formula  system  method  remark  result
bare ruthenium (0001) substrate  band of the symmetric C-H stretch of CH3 bonded to three Ru (3 modes per cell) at the reacting site after the step AlMe2* → AlMe* + Me* (earlier: AlMe3 monomer dissociates at its bond to Me), in-plane cell area of 1.0 nm²  r2SCAN+rVV10  one Me had left the Al atom beforehand, which the equation doesn't show; the product may have lower forms  mean length of the stretching bonds 1.116 Å; Cartesian force constant between the bond's two atoms (along the bond) 24.7 eV/Å²
hydroxylated α-Al2O3(0001), with 15.3 bridging OH per nm²  band of the O-H stretch of hydrogen-bonded OH bonded to two Al (the 4th highest in wavenumber of 4 such; one mode per cell) at the reacting site after the step O-H* + (O)2HfCl2* → (O)3HfCl* + HCl (earlier: HfCl4 binds at O-H and loses Cl as HCl, then the grafted group loses Cl as HCl to another O-H), 1.4 nm² cell  r2SCAN+rVV10  the product may have lower forms  mean length of the stretching bonds 0.968 Å; Cartesian force constant between the bond's two atoms (along the bond) 45.3 eV/Å²; hydrogen-bond length from H to O 1.92 Å
α-cristobalite SiO2(101) with 4.9 single silanols per nm²  band of the antisymmetric Si-O stretch of O bonded to two Si (one mode per cell) at the reacting site after the step O-H* + SiMe3(OEt) → O-SiMe2(OEt)* + CH4, 1.6 nm² cell  r2SCAN+rVV10  the product may have lower forms  mean length of the stretching bonds 1.608 Å; Cartesian force constant between the bond's two atoms (along the bond) 27.6 eV/Å²
bare molybdenum (110) substrate  band of the symmetric Mo-C stretch of CH2 bonded to C and three Mo (mixed with the skeletal bend at CH2 bonded to C and three Mo; skeletal bend at Mo bonded to C and 10 Mo; one mode per cell) at the reacting site after the step ZnEt2 → ZnEt* + Et*, in-plane cell area of 1.1 nm²  PBEsol  the product may have lower forms  mean length of the stretching bonds 2.255 Å